First-principles data

A gold dopant on a palladium site (next to 8 Pd and 4 Ta) in TaPd7 in C2/m, #12 (on 1 of 28 sublattice sites) was studied in HSE06, where its near-Fermi-level density of states (DOS, window half-width ≈ 0.4 eV) equals 0.313 states/eV per atom.
Within HSE12s, TaCoCuAl in P4mm, #99 is found to have a near-Fermi-level density of states (DOS, window half-width ≈ 0.4 eV) of 0.401 states/eV per atom.
Nb7AlB6 in C2, #5 (intermediate pair configuration) was studied in r2SCAN+D3(BJ), where its near-Fermi-level density of states (DOS, window half-width ≈ 0.4 eV) equals 0.247 states/eV per atom.
Ag substituting for Pt in MoPtPdNi in P4mm (1 in 8) was studied in r2SCAN, where its near-Fermi-level density of states (DOS, window half-width ≈ 0.4 eV) equals 0.812 states/eV per atom.